one Mg atom on a free-standing graphene monolayer with a divacancy and 4 substitutional O at its rim by HSE06+rVV10 on r²SCAN+rVV10 geometries (remark: not checked against measurements; the top is a crossing of two electronic states; may not be converged; leaving the opening costs more) → barrier to cross the sheet from its landing position 0.08 eV
lone cesium adatom on suspended monolayer 1H-MoS2 with one Mo and three of its coordinating S atoms missing, cut from the upper surface by rev-vdW-DF2 on r²SCAN+rVV10 geometries (remark: not checked against measurements) → Eb(top→bottom) through the sheet, referenced to the landing site 5.08 eV, bottom-to-top penetration barrier (Eb) from the as-landed adsorbed state 5.10 eV
single yttrium adatom on suspended monolayer TiS2 (1T polytype) without defects by RPBE on r²SCAN+rVV10 geometries (remark: not checked against measurements) → barrier to cross the sheet from its landing position 2.96 eV
one Sb atom on free-standing graphene with a divacancy whose 4 rim atoms are replaced by N by r²SCAN+rVV10 (remark: not checked against measurements) → barrier to cross the sheet from its landing position 3.48 eV
one Pd adatom on freestanding intact graphene with the in-plane lattice expanded by 4% biaxially by HSE06+rVV10 on r²SCAN+rVV10 geometries (remark: not checked against measurements) → barrier to cross the sheet from its landing position 9.89 eV
single Li atom on freestanding monolayer 1H-WS2 with a V_W defect by RPBE on r²SCAN+rVV10 geometries (remark: not checked against measurements; a trap on the path costs more to leave; leaving the opening costs more) → barrier to cross the sheet from its landing position 0.03 eV
single Ru atom on freestanding graphene containing a C monovacancy at 2% biaxial tension by HSE06+rVV10 on r²SCAN+rVV10 geometries (remark: not checked against measurements; leaving the opening costs more) → barrier to cross the sheet from its landing position 3.09 eV
one Mn atom on free-standing monolayer InSe with one Se vacancy in the upper face by rev-vdW-DF2 on r²SCAN+rVV10 geometries (remark: not checked against measurements; a trap on the path costs more to leave; from below, a trap on the path costs more to leave; leaving the opening costs more; this method shows no barrier at that structure) → bottom-to-top penetration barrier (Eb) from the as-landed adsorbed state -0.01 eV
one K atom on free-standing monolayer h-BN with a single B vacancy by r²SCAN+rVV10 (remark: not checked against measurements) → barrier to cross the sheet from its landing position 5.72 eV
single Zn atom on freestanding pristine monolayer GaS by r²SCAN+rVV10 (remark: not checked against measurements) → barrier to cross the sheet from its landing position 1.80 eV
Pd/InSe monolayer with one upper-face Se monovacancy (one Pd atom, no substrate) by r²SCAN+rVV10 (remark: not checked against measurements; a trap on the path costs more to leave; from below, a trap on the path costs more to leave) → Eb(top→bottom) through the sheet, referenced to the landing site 1.54 eV, bottom-to-top penetration barrier (Eb) from the as-landed adsorbed state 0.13 eV
free-standing h-BN monolayer with one B vacancy and one Ir adatom, at 6% biaxial tensile strain by rev-vdW-DF2 on r²SCAN+rVV10 geometries (remark: not checked against measurements; leaving the opening costs more) → barrier to cross the sheet from its landing position 0.73 eV
single Ir atom on freestanding graphene containing a C monovacancy at 2% biaxial tension by rev-vdW-DF2 on r²SCAN+rVV10 geometries (remark: not checked against measurements; the saddle is unconfirmed; leaving the opening costs more) → barrier to cross the sheet from its landing position 2.58 eV
single Li atom on freestanding 1H-NbS2 monolayer with one S vacancy in the top S layer by r²SCAN+rVV10 on rev-vdW-DF2 geometries (remark: not checked against measurements; from below, a trap on the path costs more to leave; noisy, as this method makes the sheet falsely magnetic) → Eb(top→bottom) through the sheet, referenced to the landing site 3.50 eV, bottom-to-top penetration barrier (Eb) from the as-landed adsorbed state 3.28 eV
one Rh atom on free-standing pristine monolayer h-BN, at 2% biaxial tension by rev-vdW-DF2 on r²SCAN+rVV10 geometries (remark: not checked against measurements) → barrier to cross the sheet from its landing position 5.53 eV
one Ti atom on a free-standing 1H-MoS2 monolayer with an S tetravacancy, two adjacent sites vacant in both the top and bottom faces by RPBE on r²SCAN+rVV10 geometries (remark: not checked against measurements; leaving the opening costs more) → barrier to cross the sheet from its landing position 1.89 eV